Calculated properties

compound	symmetry	system	functional	remark	result
gas-phase electron-impact dissociative ionization e + TiCl$_{3}$(OSiH$_{3}$) → TiCl$_{2}$(OSiH$_{3}$)⁺ + Cl + 2e	-	-	ωB97M-V//ωB97X-D3(BJ)	not checked against measurements	thermodynamic threshold (T = 0 K) 12.25 eV
gaseous Cu(OH)(dmap)	-	name: (1-dimethylamino-2-propoxo)(hydroxo)copper	ωB97M-V//ωB97X-D3(BJ)	a ground state's spin is unsure; the ion is at best metastable	energy change of the cation on relaxation from the neutral geometry -0.22 eV
β-Ga$_{2}$O$_{3}$ (010), clean surface	-	reaction Ga* + 3 HCl(g) + 2 NH3(g) → Ga vacancy holding 3 H + GaCl3(NH3)2(g) at a top Ga atom (originally bonded to 3 O), 1.37 nm² cell	r2SCAN+rVV10	not checked against measurements; the surface is metastable, as it has a lower form	overall energy of reaction per atom etched -6.13 eV
He–Sn pair (neutral atoms, isolated)	-	lowest electronic state found, spin-unrestricted	scalar-relativistic r2SCAN	-	net number of unpaired spins at a separation of 0.1 Å 2; net number of unpaired spins at a separation of 0.125 Å 2; net number of unpaired spins at a separation of 0.15 Å 2; net number of unpaired spins at a separation of 0.2 Å 2; net number of unpaired spins at a separation of 0.25 Å 2; net number of unpaired spins at a separation of 0.3 Å 2
AlN(10$\bar{1}$0) fully covered with Al–NH$_{2}$ and N–H groups (one adsorbate per top-layer Al or N)	-	band of the rock of CH3 bonded to N (the highest in wavenumber of 3 such; 3 modes per cell) at the reacting site after the step N-H* + Hf(NMe2)4 → N-Hf(NMe2)3* + HNMe2, 0.9 nm² cell	r2SCAN+rVV10	noisy force constants; the product may have lower forms	intensity-weighted harmonic frequency ΣI_iω_i/ΣI_i 1260 1/cm; harmonic freq. (deuterated, H → D) 1142 1/cm
CCHCH(C)O(ads) on Ir(111)	-	-	RPBE//rev-vdW-DF2	the same calculation in rev-vdW-DF2 missed its lab check	formation energy relative to CH$_{4}$(g), H$_{2}$O(g) and H$_{2}$(g) 7.02 eV
pristine surface of amorphous InGaZnO$_{4}$	-	surface Ga atom (bonded to 3 O, and to F of the adsorbate; 1.6 Å below the adsorbate-free surface's top heavy atom) beside reacted F2 (split into F (on Ga and Zn) and F (on Zn)), coverage 0.86 per nm²	HSE06 ΔSCF on r2SCAN+rVV10 geometries	its lab check passed, but had no case like this; one small patch, and a learned potential made the glass; other products may be lower	ΔE$_{B}$(Ga 2p3/2) relative to the substrate line 0.02 eV
cyclo[CCHCHCHCH](ads) → CHCHCHCHC(ads) on Mo(321)	-	-	harmonic transition-state theory on optB88-vdW//rev-vdW-DF2	the same calculation in rev-vdW-DF2 missed its lab check on barriers; the barrier may be far too high, as the path may not begin at the reactant's lowest pose	log10 of the forward rate coefficient in s⁻¹ at 200 °C 1.4; log10 of the forward rate coefficient in s⁻¹ at 300 °C 3.5; log10 of the forward rate coefficient in s⁻¹ at 400 °C 4.9; log10(k_−1/s⁻¹), reverse step, T = 300 °C -0.6
the gas-phase reaction [AlH2(SH)]2 → 2 AlH2(SH)	-	-	a collision-limit estimate on r2SCAN-D4//PBE0-D3(BJ)	not checked against measurements	log10 of an upper bound on the high-pressure rate constant in s⁻¹ at 200 °C 1.1; log10 of an upper bound on the high-pressure rate constant in s⁻¹ at 300 °C 4.2; log10 of an upper bound on the high-pressure rate constant in s⁻¹ at 400 °C 6.4
Rh(acac)(cod) adsorbed on Rh(111) precovered with 3.8 NH per nm²	-	1.57 nm² cell, acac: acetylacetonate, cod: 1,5-cyclooctadiene	r2SCAN+rVV10//rev-vdW-DF2	the same calculation in rev-vdW-DF2 missed its lab check on clean surfaces; the slab's lower magnetic state isn't used	adsorption energy, with more negative values meaning stronger binding -2.59 eV; ΔΔE_ads vs. clean surface (positive = weaker binding) 0.78 eV
3R-MoS$_{2}$	#160	Na$_{Mo}$	r2SCAN+rVV10 with HSE06 band edges	a charge may not be stable	lowest stable charge state -3 e
aqueous half-reaction [MnCl3(H2O)3] + e⁻ ⇌ [MnCl3(H2O)2]⁻ + H2O	-	-	r2SCAN-D4/SMD//B3LYP-D4 with 12 explicit outer waters	the method's mean absolute error on like measurements is 0.30 V	standard potential E° vs. SHE 0.86 V
MgGa2	Pbam	r2SCAN structure, axes c < a < b	PBEsol + Boltzmann transport with a constant mean free path	not checked against measurements	transverse orbital magnetoresistance Δρ/ρ at Bλ = 100 T nm (averaged over three axes) 4.9 %; transverse orbital magnetoresistance Δρ/ρ at Bλ = 1000 T nm (averaged over three axes) 83 %; longitudinal Lorentz-force magnetoresistance Δρ/ρ$_{0}$ (three-axis mean, B × mean free path = 100 T nm) 2.2 %; longitudinal Lorentz-force magnetoresistance Δρ/ρ$_{0}$ (three-axis mean, B × mean free path = 1000 T nm) 24 %
a Si dangling bond (backed by two O and one Si) with P in place of the Si near the interface of SiO2 on Si(110)	-	1.4 Å into the amorphous SiO2 from interface 1	HSE	one site in one model; not checked against measurements	passivation reaction energy (negative if exothermic) exchanging atoms with black P and Si (Fermi level at mid-gap of Si) 0.54 eV
Si dangling bond (backed by two Si and one O) with P in place of the Si near the interface of HfO2/SiO2 on Si(001)	-	0.5 Å into the Si from interface 4, the lower (001) face of Si against SiO2	HISS	one site in one model; not checked against measurements	passivation reaction energy (negative if exothermic) exchanging atoms with black P and Si (Fermi level at mid-gap of Si) -0.40 eV
an N vacancy near the interface of Si3N4 on Si(111)	-	2.2 Å into the amorphous Si3N4 from interface 2, at a site bonded to 3 Si	HISS	one site in one model; the same calculation in HSE06 missed its lab check	(+1/-1) charge transition level above the Si VBM 0.48 eV
amorphous Ta2O5 with 4.7 OH per nm²	-	reaction O-H* + Hf(NMe2)4 → O-Hf(NMe2)3* + HNMe2 (Hf(NMe2)4 = tetrakis(dimethylamido)hafnium) at a full inhibitor layer of acetic acid (bound by AcOH + OH* → C2H3O2* + H2O; 3.9 per nm²), less one molecule per cell,, 1.27 nm² cell	rev-vdW-DF2//r2SCAN+rVV10	not checked against measurements; one patch of a glass that a learned potential made; the slab has a lower form	adsorbed-product state energy with respect to the isolated reactants -1.97 eV
P42/nmc-phase ZrO$_{2}$ whose cation sites are 6.25% B and whose O sites are 1.56% vacant, the vacancies compensating the dopant	-	stress-free, one quasi-random Zr30B2O63 cell	r2SCAN+rVV10	not checked against measurements; the tetragonal cell is distorted, and is tetragonal only on average	Hill bulk modulus, B$_{H}$ 200 GPa; G$_{H}$ 72 GPa
the aqueous equilibrium [Ca(H2O)9]²⁺ + C2H4O7P2⁴⁻ ⇌ [Ca(C2H4O7P2)(H2O)4]²⁻ + 5 H2O	-	ligand, in any protonation state: 1-hydroxyethane-1,1-diphosphonate	PBE0-D3(BJ)/SMD//B3LYP-D4 with no outer waters	the same calculation in ωB97M-V/SMD missed its lab check; the method's mean absolute error on like measurements is 8.8 log units	log10 of the stability constant at 25 °C 27.6
α-cristobalite SiO$_{2}$(101) with 4.9 Q³ silanols/nm²	-	Zr atom (in C16H42N4Zr; bonded to 4 N, and to O of the surface) of reacted Zr(NEt2)4 (turned into C16H42N4Zr (with H2 from the slab, on O)), coverage 0.61 per nm²	r2SCAN ΔSCF on r2SCAN+rVV10 geometries	not checked against measurements; other products may be lower; less sure for a transition metal in a compound	core-level Zr 3d5/2 binding-energy shift (relative to Zr bonded to 4 N in gaseous Zr(NEt2)4) 1.85 eV; initial-state part of the Zr 3d5/2 shift (relative to Zr bonded to 4 N in gaseous Zr(NEt2)4) 2.36 eV; final-state (screening) part of the Zr 3d5/2 shift (relative to Zr bonded to 4 N in gaseous Zr(NEt2)4) -0.51 eV
interstitial N$_{2}$ molecule in In$_{2}$O$_{3}$ (amorphous)	-	at a site beside a void where it rests at charge 0 as an N2 molecule, with N bonded to no metal, and N bonded to no metal, Fermi level at the conduction band minimum, against N2 gas	HSE	a learned potential made the glass; not checked against measurements; without dispersion; one site in one model	E$_{f}$ (q = 0) 1.15 eV
the gas-phase dissociative electron attachment e⁻ + CuFCl → CuF⁻ + Cl	-	-	B2GP-PLYP-D3(BJ)//ωB97X-D3(BJ)	not checked against measurements	thermodynamic threshold (T = 0 K) 1.11 eV
gas-phase reaction In(NEt2) → In + NEt2	-	-	ωB97M-V//PBE0-D3(BJ)	not checked against measurements; spin-orbit coupling is treated only roughly	DH_298 (bond dissociation enthalpy) 238.8 kJ/mol; Gibbs free energy change of the reaction at 298 K and 1 bar 199 kJ/mol; Gibbs free energy change of the reaction at 500 K and 1 bar 172 kJ/mol; Gibbs free energy change of the reaction at 700 K and 1 bar 145 kJ/mol
wurtzite GaN	-	Ta$_{Ga}$, net spin 0 μB at charge +2 and 1 μB at charge +1	HISS + one-dimensional multiphonon theory with HSE06 coupling	from an extrapolated curve; other routes probably dominate; such values missed their lab check badly, and real capture can be far faster	σ$_{n}$(T = 300 K) for direct multiphonon capture of an electron at a defect of charge +2 2.2e-14 cm²
clean Cu$_{2}$O(111)	-	reaction HfCl4 → HfCl3* + Cl* (dissociative adsorption), 1.24 nm² cell	HSE06-D3(BJ)//r2SCAN+rVV10	not checked against measurements; the reference surface relaxed to a lower form	energy of adsorption before reaction, with negative values for bound states -3.83 eV; reaction energy from separated reactants to product -3.30 eV
gas-phase dissociation GeHEt2 → GeEt2 + H	-	-	PBE0-D3(BJ)//ωB97X-D3(BJ)	not checked against measurements	bond dissociation energy at 0 K 2.33 eV
a-Al$_{2}$O$_{3}$ (7.2 OH/nm²)	-	reaction C6H4N3* + H2 → benzotriazole + H* at a full inhibitor layer of benzotriazole (bound by benzotriazole + OH* → C6H4N3* + H2O; 3.6 per nm²), 1.11 nm² cell, gas at 10 Pa	transition-state theory on HSE06-D3(BJ)//r2SCAN+rVV10	r2SCAN+rVV10 missed its lab check on layers' densities and losses; one patch of a glass that a learned potential made; other bonds change too; the slab has a lower form	log10 of the rate constant of the reverse reaction in s⁻¹ at 250 °C 4.1; Arrhenius activation energy for product desorption into the gas phase at 250 °C 1.34 eV; log10[k$_{des}$(product) (s⁻¹)] at 250 °C 5.2; log10 of the reactive uptake coefficient at 250 °C -17.2
gas-phase dissociation IrCp(PMe3) → IrCp + PMe3	-	-	PBE0-D3(BJ)//ωB97X-D3(BJ)	not checked against measurements	bond dissociation energy at 0 K 3.00 eV
hexagonal Al$_{5}$W	#182	r2SCAN structure	r2SCAN+SOC + Boltzmann transport with a constant mean free path	the same calculation in r2SCAN missed its lab check	apparent carrier density 1/(e·abs(⟨R$_{H}$⟩)) at 295 K 1.72 ×10²² cm⁻³; ratio of Hall mobility to mean free path (in nm) at 295 K 1.47 cm2/V·s
SiC	F-43m	N on Si's site at the antiphase boundary on (110), after sliding sideways from the ideal structure, charge +1	HSE06 on r2SCAN geometries	not checked against measurements; the reference site may not be converged	segregation energy at the site closest to the fault plane (negative = bound) -2.895 eV
CoCp(CO)2 adsorbed on Si0.5Ge0.5(100)-(2×1), with one H on each dimer atom	-	coverage 0.82 per nm², intact	r2SCAN+rVV10 in VASP	not checked against measurements; one random arrangement of the alloy	E$_{ad}$ (negative values indicate attraction to the surface) -0.45 eV
the reaction SiF2CH3* → SiFCH3* + F* on Si-terminated MnP-type RhSi(011) (axes b < a < c)	-	-	harmonic transition-state theory on rev-vdW-DF2	this method missed its lab check on barriers; the saddle has no imaginary mode on a rigid slab	log10 of the forward rate coefficient in s⁻¹ at 200 °C 11.8; log10 of the forward rate coefficient in s⁻¹ at 300 °C 11.9; log10 of the forward rate coefficient in s⁻¹ at 400 °C 11.9; log10 of the reverse rate constant in s⁻¹ at 300 °C, per site at unit coverages 7.8